First-principles data

We ran r2SCAN on La2Pt2Ga (Cmmm) and found that its shear modulus is 26.3 GPa, its Young's modulus is 71.2 GPa, its Poisson ratio is 0.35, its density is 10.1 g/cm³, its hydrostatic bulk modulus is 79.6 GPa and its universal anisotropy index is 0.95.
We ran r2SCAN on Ni5AuTe8 (F-43m) and found that its shear modulus is 25.5 GPa, its Young's modulus is 69.0 GPa, its Poisson ratio is 0.36, its density is 7.84 g/cm³, its hydrostatic bulk modulus is 79.4 GPa and its universal anisotropy index is 0.07.